Calculated properties

[ωB97M-V/SMD//B3LYP-D4] the aqueous oxidation of the Si-Si bond of SiH(OH)2-SiH3 (a cluster model of silicon) by HO2⁻, 3 further explicit waters, etchant at 1 mol/L, multistep oxidation (remark: this method missed its lab check): gas-phase electronic part of the Gibbs energy barrier at 25 °C = 31.0 kJ/mol, continuum solvation part of the Gibbs energy barrier at 25 °C = -1.4 kJ/mol, zero-point part of the Gibbs energy barrier at 25 °C = -3.7 kJ/mol, thermal enthalpy part of the Gibbs energy barrier at 25 °C = -0.8 kJ/mol, entropic (-TΔS) part of the Gibbs energy barrier at 25 °C = 3.3 kJ/mol
[transition-state theory on HSE06-D3(BJ)//r2SCAN+rVV10] amorphous TiO2 with 4.1 OH per nm², reaction [C2H5O]* + MoCl5 → Cl* + [C2H5O]MoCl4 at a full inhibitor layer of ethanol (bound by EtOH + OH* → C2H5O* + H2O; 4.1 per nm²), 1.46 nm² cell, gas at 10 Pa (remark: not checked against measurements; from a constrained structure, not a true saddle; in the adsorbed product the ligand only bridges to the surface; one patch of a glass that a learned potential made; the constraint may raise the top; the products lie above the transition state; the separated products may be too high; with estimated vibrations): log10 of the net rate per site in s⁻¹, ignoring competing reactions (250 °C) = 4.1